DFT results

| Compound | Space group | System | Method | Result |
|---|---|---|---|---|
| Be2GeO4 | P21/c | temperature: 300, bands: hse06, carriers: electrons, doping: 19 | AMSET (r²SCAN's bands fitted to HSE06's, with spin-orbit coupling) | AMSET-calculated electron mobility μe at 300 K 190 cm²/(V s); electron mobility μe at 300 K along the second-highest-mobility axis (AMSET) 200 cm²/(V s); relative contribution of polar optical phonons to electron scattering in the pure crystal at 300 K 94 %; inverse electron lifetime due to polar phonons in the impurity-free crystal at 300 K 17.2 per ps; μe (n = 10¹⁹ cm⁻³, 300 K, AMSET) 67 cm²/(V s); electrical conductivity at an electron concentration of 10¹⁹ cm⁻³ and 300 K (AMSET) 108 S/cm |
| Ba3GeMgN4 | Pnna | - | AMSET (r²SCAN's bands fitted to HSE06's, with spin-orbit coupling) | AMSET-calculated electron mobility μe at 300 K 46 cm²/(V s); Seebeck coefficient calculated with AMSET at 300 K and an electron concentration of 10¹⁹ cm⁻³ -163 μV/K; electrical conductivity at an electron concentration of 10¹⁹ cm⁻³ and 300 K (AMSET) 118 S/cm; electron mobility μe at 300 K along the second-highest-mobility axis (AMSET) 47 cm²/(V s); μe (n = 10¹⁹ cm⁻³, 300 K, AMSET) 73 cm²/(V s); inverse electron lifetime due to polar phonons in the impurity-free crystal at 300 K 91.7 per ps |
| CdZnTe2 | P-4m2 | temperature: 300, bands: hse06, carriers: electrons, doping: 19 | AMSET (r²SCAN's bands fitted to HSE06's, with spin-orbit coupling) | AMSET-calculated electron mobility μe at 300 K 596 cm²/(V s); electron mobility μe at 300 K along the second-highest-mobility axis (AMSET) 608 cm²/(V s); relative contribution of polar optical phonons to electron scattering in the pure crystal at 300 K 97 %; inverse electron lifetime due to polar phonons in the impurity-free crystal at 300 K 24.9 per ps; μe (n = 10¹⁹ cm⁻³, 300 K, AMSET) 544 cm²/(V s); electrical conductivity at an electron concentration of 10¹⁹ cm⁻³ and 300 K (AMSET) 872 S/cm |
| LuO6SbSn | P312 | temperature: 300, carriers: electrons, doping: 19 | AMSET in r²SCAN with spin-orbit coupling | AMSET-calculated electron mobility μe at 300 K 86 cm²/(V s); Seebeck coefficient calculated with AMSET at 300 K and an electron concentration of 10¹⁹ cm⁻³ -142 μV/K; AMSET power factor at 300 K and optimal electron doping 3.2 μW/(cm K²) |